According to the RPA on formation and cohesion (on r2SCAN's orbitals), Cd4TeSe2S (I-42m) has a cohesive energy in the random-phase approximation of 2.40 eV per atom and a RPA energy of formation ΔEf of -0.68 eV per atom. According to HSE06, CaLiP (P-6m2) has a calculated direct gap Eg^dir of 2.07 eV.